{"formula": "tetragonal Ti4N3", "sg": "I4/mmm, #139", "case": "(100) slab, d_slab = 4.2 Å", "xc": "r2SCAN", "density of states N(E) averaged over approximately EF ± 0.2 eV [states/eV per atom]": 0.535}
{"formula": "tetragonal TaCoAl2", "sg": "P4/mmm, #123", "case": "(110) slab, d_slab = 10.0 Å", "xc": "LDA", "density of states N(E) averaged over approximately EF ± 0.2 eV [states/eV per atom]": 0.653, "spin polarisation of the electronic states near the Fermi level [%]": -6.29, "highest spin magnetic moment among all atomic sites [μ_B]": 0.430}
{"formula": "tetragonal CoPtNi2", "sg": "I-4m2, #119", "case": "(100) slab, d_slab = 5.4 Å", "xc": "HISS", "remark": "doubtful: the cells may be in different spin or electronic states, so their differences needn't come from the stated change", "density of states N(E) averaged over approximately EF ± 0.2 eV [states/eV per atom]": 0.263, "spin polarisation of the electronic states near the Fermi level [%]": -33.68, "highest spin magnetic moment among all atomic sites [μ_B]": 2.425}
{"formula": "monoclinic V2Pd5", "sg": "C2/c, #15", "case": "(001) slab, d_slab = 3.5 Å", "xc": "r2SCAN", "density of states N(E) averaged over approximately EF ± 0.2 eV [states/eV per atom]": 0.753, "spin polarisation of the electronic states near the Fermi level [%]": 49.70, "highest spin magnetic moment among all atomic sites [μ_B]": 2.129}
{"formula": "monoclinic Co4Ni8Cu", "sg": "C2/m, #12", "case": "(100) slab, d_slab = 7.7 Å", "xc": "r2SCAN", "density of states N(E) averaged over approximately EF ± 0.2 eV [states/eV per atom]": 0.997, "spin polarisation of the electronic states near the Fermi level [%]": -67.41, "highest spin magnetic moment among all atomic sites [μ_B]": 2.135}
{"formula": "tetragonal PtCu3", "sg": "I4/mmm, #139", "case": "(100) slab, d_slab = 3.7 Å", "xc": "WC", "density of states N(E) averaged over approximately EF ± 0.2 eV [states/eV per atom]": 0.454}
{"formula": "tetragonal Co3Cu", "sg": "P4/mmm, #123", "case": "(110) slab, d_slab = 8.7 Å", "xc": "r2SCAN", "density of states N(E) averaged over approximately EF ± 0.2 eV [states/eV per atom]": 0.741, "spin polarisation of the electronic states near the Fermi level [%]": -59.53, "highest spin magnetic moment among all atomic sites [μ_B]": 1.998}
{"formula": "r-TiAl2", "case": "(001) slab, d_slab = 6.0 Å", "xc": "r2SCAN", "density of states N(E) averaged over approximately EF ± 0.2 eV [states/eV per atom]": 0.390}
{"formula": "Pt4Ni5", "sg": "C2/m", "xc": "HSE06", "density of states N(E) averaged over approximately EF ± 0.2 eV [states/eV per atom]": 0.382, "spin polarisation of the electronic states near the Fermi level [%]": -40.65, "highest spin magnetic moment among all atomic sites [μ_B]": 1.309}
{"formula": "MgNbCo2", "case": "(110)-cut slab, roughly 11 Å in thickness, outermost Mg sites occupied by Ga", "xc": "HSE06", "density of states N(E) averaged over approximately EF ± 0.2 eV [states/eV per atom]": 0.360, "spin polarisation of the electronic states near the Fermi level [%]": 14.84, "highest spin magnetic moment among all atomic sites [μ_B]": 1.702}
{"formula": "monoclinic Co5Ni2", "sg": "C2/m, #12", "xc": "HSE06", "density of states N(E) averaged over approximately EF ± 0.2 eV [states/eV per atom]": 0.354, "spin polarisation of the electronic states near the Fermi level [%]": -46.08, "highest spin magnetic moment among all atomic sites [μ_B]": 2.117}
{"formula": "tetragonal Hf2Ir", "sg": "I4/mmm, #139", "case": "(001) slab, d_slab = 10.4 Å", "xc": "LDA", "density of states N(E) averaged over approximately EF ± 0.2 eV [states/eV per atom]": 0.901}
{"formula": "hexagonal Sc3NiAl5", "sg": "P-62m, #189", "case": "(10-10) slab, d_slab = 5.8 Å", "xc": "PBEsol", "density of states N(E) averaged over approximately EF ± 0.2 eV [states/eV per atom]": 1.028}
{"formula": "monoclinic HfTiSe3Te", "sg": "Pm, #6", "xc": "LDA", "density of states N(E) averaged over approximately EF ± 0.2 eV [states/eV per atom]": 0.271}
{"formula": "tetragonal CaRhSi", "sg": "P4/nmm, #129", "case": "(100) slab, d_slab = 6.1 Å", "xc": "PBEsol", "remark": "doubtful", "density of states N(E) averaged over approximately EF ± 0.2 eV [states/eV per atom]": 0.680}
{"formula": "orthorhombic Pd4BiAs3", "sg": "Imm2, #44", "case": "(010) slab, d_slab = 6.0 Å", "xc": "HSE06", "density of states N(E) averaged over approximately EF ± 0.2 eV [states/eV per atom]": 0.522}
{"formula": "PdAg4Sn", "case": "(100)-cut slab, slab thickness of about 9 Å, indexed in the ordered cell, Ag atoms nearest the surface replaced with Au", "xc": "TM", "remark": "doubtful", "density of states N(E) averaged over approximately EF ± 0.2 eV [states/eV per atom]": 0.260}
{"formula": "hexagonal IrPd5", "sg": "P-6m2, #187", "case": "(11-20) slab, d_slab = 4.1 Å", "xc": "vdW-DF3-opt2", "density of states N(E) averaged over approximately EF ± 0.2 eV [states/eV per atom]": 1.928}
{"formula": "tetragonal Nb3Si2", "sg": "P4/mbm, #127", "case": "(101) slab, d_slab = 6.2 Å", "xc": "PBEsol", "density of states N(E) averaged over approximately EF ± 0.2 eV [states/eV per atom]": 0.724}
{"formula": "orthorhombic La3GeS2", "sg": "Immm, #71", "case": "(001) slab, d_slab = 6.3 Å", "xc": "LDA", "density of states N(E) averaged over approximately EF ± 0.2 eV [states/eV per atom]": 0.543}
{"formula": "hexagonal Y3NiZn2Al3", "sg": "P-62m, #189", "case": "(10-10) slab, d_slab = 12.0 Å", "xc": "HISS", "remark": "doubtful: the k-mesh, or the interpolation on it, may be too coarse", "density of states N(E) averaged over approximately EF ± 0.2 eV [states/eV per atom]": 0.481}
{"formula": "tetragonal ScHfP2", "sg": "I41/amd, #141", "case": "(110) slab, d_slab = 3.7 Å", "xc": "r2SCAN", "remark": "doubtful", "density of states N(E) averaged over approximately EF ± 0.2 eV [states/eV per atom]": 0.484}
{"formula": "orthorhombic Ti2ZnO", "sg": "Cmcm, #63", "case": "(110) slab, d_slab = 8.7 Å", "xc": "HSE06", "density of states N(E) averaged over approximately EF ± 0.2 eV [states/eV per atom]": 0.426}
{"formula": "trigonal Hf3VAl2C2", "sg": "P3m1, #156", "case": "(11-20) slab, d_slab = 6.3 Å", "xc": "HSE06", "density of states N(E) averaged over approximately EF ± 0.2 eV [states/eV per atom]": 0.414}